Simulation summary

RbIrS2 (space group No. 160) by DFT-PBEsol → single-crystal elastic constant C13 41.15 GPa, single-crystal elastic constant C33 103.0 GPa, single-crystal elastic constant C44 31.73 GPa, Voigt-Reuss-Hill Poisson ratio ν_VRH 0.274, longitudinal wave velocity of the polycrystalline aggregate 4.377 km s⁻¹, transverse elastic wave velocity in the polycrystal 2.444 km s⁻¹
ZrPd2Au (space group No. 139) by DFT-PBEsol → single-crystal elastic constant C13 147.9 GPa, single-crystal elastic constant C33 273.1 GPa, single-crystal elastic constant C44 94.29 GPa, polarization-averaged intraband plasma energy 4.500 eV, in-plane Drude plasma frequency 4.577 eV, intraband plasma frequency ω_p (E ∥ c) 4.341 eV
MgY2ZrN4 (space group No. 121) by DFT-PBEsol → single-crystal elastic constant C13 107.6 GPa, single-crystal elastic constant C33 141.0 GPa, single-crystal elastic constant C44 55.68 GPa, Voigt-Reuss-Hill Poisson ratio ν_VRH 0.361, longitudinal wave velocity of the polycrystalline aggregate 6.087 km s⁻¹, transverse elastic wave velocity in the polycrystal 2.842 km s⁻¹
TaNbIn (space group No. 107) by DFT-PBEsol → single-crystal elastic constant C13 102.8 GPa, single-crystal elastic constant C33 207.4 GPa, single-crystal elastic constant C44 105.7 GPa, polarization-averaged intraband plasma energy 4.072 eV, in-plane Drude plasma frequency 4.700 eV, direction-averaged ρλ 12.61 10⁻¹⁶ Ω m²
CaAlYZn (space group P4mm) by DFT-PBEsol → single-crystal elastic constant C13 41.19 GPa, single-crystal elastic constant C33 71.91 GPa, single-crystal elastic constant C44 47.63 GPa, polarization-averaged intraband plasma energy 3.520 eV, in-plane Drude plasma frequency 3.556 eV, intraband plasma frequency ω_p (E ∥ c) 3.446 eV
KYSSe (space group R3m) by HISS → single-crystal elastic constant C13 22.65 GPa, single-crystal elastic constant C33 71.55 GPa, single-crystal elastic constant C44 25.80 GPa, Voigt-Reuss-Hill Poisson ratio ν_VRH 0.233, longitudinal wave velocity of the polycrystalline aggregate 4.736 km s⁻¹, transverse elastic wave velocity in the polycrystal 2.795 km s⁻¹
TiTaWAl (space group No. 99) by DFT-PBEsol → single-crystal elastic constant C13 125.8 GPa, single-crystal elastic constant C33 246.5 GPa, single-crystal elastic constant C44 90.55 GPa, polarization-averaged intraband plasma energy 3.044 eV, in-plane Drude plasma frequency 3.122 eV, intraband plasma frequency ω_p (E ∥ c) 2.884 eV
Ca2AuMg (space group P4/mmm) by DFT-PBEsol → single-crystal elastic constant C13 33.49 GPa, single-crystal elastic constant C33 53.74 GPa, single-crystal elastic constant C44 29.54 GPa, Voigt-Reuss-Hill Poisson ratio ν_VRH 0.297, longitudinal wave velocity of the polycrystalline aggregate 3.569 km s⁻¹, transverse elastic wave velocity in the polycrystal 1.919 km s⁻¹